First-principles data

| crystal | symmetry | case | theory | 100 × F_cubic/F_harmonic at classical thermal displacements | 100 × τ_4ph⁻¹/τ_total⁻¹ for heat-carrying modes | coherences' conductivity κC as a percentage of total lattice thermal conductivity |
|---|---|---|---|---|---|---|
| grattarolaite (Fe3O3(PO4)) | - | T/K = 600 | r2SCAN+U | 21 | 38 | 31 |
| ScAlO3 (scandium aluminate) | P2_1/m, #11 | T/K = 600 | r2SCAN | 18 | 6 | 6 |